* TiF (space group P4_2/mmc), pressure: 10 GPa: DFT-PBE density of electronic states g(E) within roughly 0.2 eV on either side of the Fermi level 0.977 states/eV per atom
* WTiC2 (space group R-3m): LAK density of electronic states g(E) within roughly 0.2 eV on either side of the Fermi level 0.299 states/eV per atom, average v_F 6.093 10⁵ m/s
* TiMoSi2 (space group Pmm2), under biaxial strain of +1.5% in the (001) plane: DFT (LDA) density of electronic states g(E) within roughly 0.2 eV on either side of the Fermi level 0.460 states/eV per atom, average v_F 5.315 10⁵ m/s, elastic strain energy 6.309 meV/atom, average in-plane normal stress (+ tensile, − compressive) 4.911 GPa
* BSb (space group Pm-3m): DFT-r2SCAN density of electronic states g(E) within roughly 0.2 eV on either side of the Fermi level 0.455 states/eV per atom, average v_F 14.35 10⁵ m/s
* MgSnSeTe (space group P-6m2): PBEsol+D3 density of electronic states g(E) within roughly 0.2 eV on either side of the Fermi level 0.522 states/eV per atom
* TaMoCuAl5 (space group P4/mmm): DFT-r2SCAN density of electronic states g(E) within roughly 0.2 eV on either side of the Fermi level 0.386 states/eV per atom
* TaNb2WRu2 (space group P4mm), under biaxial strain of -0.75% in the (110) plane: rev-vdW-DF2 density of electronic states g(E) within roughly 0.2 eV on either side of the Fermi level 0.831 states/eV per atom
* Fe4RhCo3 (space group P4/mmm), pressure: 9 GPa: DFT-PBEsol density of electronic states g(E) within roughly 0.2 eV on either side of the Fermi level 0.832 states/eV per atom, degree of spin polarisation around E_F -60.16 %, largest atomic spin magnetic moment 2.771 Bohr magnetons
* Ti2OTeCl2 (space group Pmm2): r²SCAN+rVV10 density of electronic states g(E) within roughly 0.2 eV on either side of the Fermi level 0.550 states/eV per atom
* MoRuN2 (space group P6_3/mmc): WC density of electronic states g(E) within roughly 0.2 eV on either side of the Fermi level 0.705 states/eV per atom
* BaNi2P2 (space group I4/mmm), -2% biaxial strain in the (001) plane: PBEsol+SOC density of electronic states g(E) within roughly 0.2 eV on either side of the Fermi level 0.760 states/eV per atom
* AgInSn2 (space group P-6m2), ε = -3% along [11-20], all other strain components zero: DFT-r2SCAN density of electronic states g(E) within roughly 0.2 eV on either side of the Fermi level 0.416 states/eV per atom, elastic strain energy 5.202 meV/atom, uniaxial tensile stress (negative in compression) -2.006 GPa
* CuZnO2 (space group P-4m2): DFT (LDA) density of electronic states g(E) within roughly 0.2 eV on either side of the Fermi level 0.448 states/eV per atom, average v_F 2.218 10⁵ m/s, degree of spin polarisation around E_F -79.49 %, largest atomic spin magnetic moment 0.547 Bohr magnetons
* MoReS4, 2D slab, both in-plane lattice constants changed by +0.75%: DFT (LDA) density of electronic states g(E) within roughly 0.2 eV on either side of the Fermi level 0.513 states/eV per atom, elastic strain energy 1.502 meV/atom, mean in-plane stress (σ_xx + σ_yy)/2 (negative in compression) 0.880 N/m
* MoN (space group P6_3/mmc): WC density of electronic states g(E) within roughly 0.2 eV on either side of the Fermi level 0.382 states/eV per atom
* La2Pd3IrSn4 (space group P4mm): AM05 density of electronic states g(E) within roughly 0.2 eV on either side of the Fermi level 0.615 states/eV per atom
* FeCoPdCu (space group Pmmm): DFT-PBEsol density of electronic states g(E) within roughly 0.2 eV on either side of the Fermi level 0.830 states/eV per atom, average v_F 2.864 10⁵ m/s, degree of spin polarisation around E_F -62.08 %, largest atomic spin magnetic moment 2.916 Bohr magnetons
* Ta2Mo (space group P-3m1): rSCAN density of electronic states g(E) within roughly 0.2 eV on either side of the Fermi level 0.925 states/eV per atom, average v_F 4.677 10⁵ m/s
* Ru2PdIrSi2 (space group P-6m2), using the Ru2PdNiSi2 cell parameters: DFT-PBE density of electronic states g(E) within roughly 0.2 eV on either side of the Fermi level 0.809 states/eV per atom
* NbWS4 (space group Cm), under biaxial strain of +1% in the (100) plane: GFN1-xTB (tight binding) density of electronic states g(E) within roughly 0.2 eV on either side of the Fermi level 0.779 states/eV per atom, average in-plane normal stress (+ tensile, − compressive) 1.743 GPa
* LaPd5 (space group P6/mmm), using the LaCo5 cell parameters: rev-vdW-DF2 density of electronic states g(E) within roughly 0.2 eV on either side of the Fermi level 0.586 states/eV per atom
* RuWCN (space group P-6m2), pressure: 12 GPa: DFT-PBEsol density of electronic states g(E) within roughly 0.2 eV on either side of the Fermi level 0.624 states/eV per atom
* Co2Cu (space group P4/mmm): DFT-PBEsol density of electronic states g(E) within roughly 0.2 eV on either side of the Fermi level 1.368 states/eV per atom, average v_F 2.582 10⁵ m/s, degree of spin polarisation around E_F -80.90 %, largest atomic spin magnetic moment 1.726 Bohr magnetons
* NiCu2Al3 (space group P-3m1): DFT-r2SCAN density of electronic states g(E) within roughly 0.2 eV on either side of the Fermi level 0.191 states/eV per atom